| crystal | system | theory | remark | result |
|---|---|---|---|---|
| SiCl3 adsorbed on the Si-terminated TaSi2(10-12) surface | - | optB88-vdW//rev-vdW-DF2 | the same calculation in rev-vdW-DF2 missed its lab check | E_form (ref. HCl(g), SiH4(g), H2(g)) -3.39 eV |
| Se vacancy with added 2 H near the interface of amorphous HfO2 on monolayer WSe2 | defect depth 1.6 Å from interface 1, host monolayer WSe2 | r²SCAN+rVV10 | one site in one model; the same calculation in HSE06 missed its lab check | Fermi level at the +2/+1 charge-state crossover, relative to the monolayer WSe2 VBM 0.26 eV; Fermi level at the +1/0 charge-state crossover, relative to the monolayer WSe2 VBM 0.36 eV; Fermi level at the 0/-1 charge-state crossover, relative to the monolayer WSe2 VBM 0.98 eV; Fermi level at the -1/-2 charge-state crossover, relative to the monolayer WSe2 VBM 1.30 eV |